| crystal | symmetry | case | functional | remark | E$_{f}$ [eV] |
|---|---|---|---|---|---|
| Ti$_{2}$VO$_{6}$ | P4$_{2}$/mnm | neutral O monovacancy (site 2 of 2), 36-atom cell, from the pure elements | DFT-HSE06 | doubtful: it includes the strain energy of another functional's geometry | 3.34 |
| MgPd$_{2}$Cu | P4/mmm | neutral C interstitial, 32-atom cell, from the pure elements | DFT-HSE06 | doubtful: it includes the strain energy of another functional's geometry | 2.51 |
| Rh$_{8}$Al | I4/mmm | neutral Rh monovacancy (next to 1 Al and 11 Rh), 27-atom cell, Rh-rich | DFT-PBEsol | - | 2.14 |
| InAl$_{6}$P$_{7}$ | I$\bar{4}$m2 | neutral In self-interstitial, 28-atom cell, from the pure elements | DFT-PBEsol | - | 3.57 |
| Pb$_{2}$Sn$_{8}$Se$_{5}$Te$_{5}$ | P1 | neutral Pb monovacancy (next to 5 Se and 1 Te), 40-atom cell, from the pure elements | DFT-r2SCAN | - | 1.03 |
| Cu$_{2}$ZnSnS$_{4}$ | P$\bar{4}$2c | neutral Sn monovacancy, 32-atom cell, from the pure elements | DFT-HSE06 | doubtful: it includes the strain energy of another functional's geometry | 5.12 |
| Au$_{2}$Ag | I4/mmm | neutral B interstitial, 27-atom cell, Ag-rich | optPBE-vdW | doubtful: it includes the strain energy of another functional's geometry | 2.20 |
| Hf$_{2}$NbTe$_{2}$ | I4/mmm | neutral Hf on the Te site, 25-atom cell, from the pure elements | r2SCAN+D3(BJ) | - | 3.18 |
| Ir2CoPt | R3m | neutral Ir vacancy (next to 9 Ir and 3 Pt), 36-atom cell, from the pure elements | MACE-MPA-0 (machine-learned potential) | - | 1.54 |
| InGa$_{3}$N$_{2}$As$_{2}$ | Pm | neutral Ga monovacancy (site 1 of 3), 32-atom cell, from the pure elements | DFT-HSE06 | doubtful: it includes the strain energy of another functional's geometry | 2.17 |
| Ca$_{2}$RhZn$_{3}$ | R$\bar{3}$m | neutral Zn monovacancy, 24-atom cell, from the pure elements | DFT (LDA) | doubtful: it includes the strain energy of another functional's geometry | 1.44 |
| TiRhCuAl | F$\bar{4}$3m | neutral Ti monovacancy, 32-atom cell, from the pure elements | DFT (LDA) | doubtful: it includes the strain energy of another functional's geometry | 2.26 |
| Pt$_{5}$Se$_{8}$Te$_{2}$ | P3m1 | neutral Pt on the Te site (site 1 of 2), 45-atom cell, from the pure elements | HSE06+D3(BJ) | doubtful: it includes the strain energy of another functional's geometry | 1.34 |
| KCdN$_{3}$O$_{6}$ | R3 | neutral O self-interstitial, 33-atom cell, from the pure elements | optB88-vdW | doubtful: it includes the strain energy of another functional's geometry | -0.29 |
| InAl$_{5}$As$_{6}$ | C2 | neutral As monovacancy (next to 3 Al and 1 In), 48-atom cell, from the pure elements | DFT-r2SCAN | - | 3.92 |
| Ga$_{3}$Al$_{3}$P$_{4}$As$_{2}$ | Cm | neutral P on the Al site (next to 1 As and 3 P), 36-atom cell, from the pure elements | r2SCAN-L | doubtful: it includes the strain energy of another functional's geometry | 3.22 |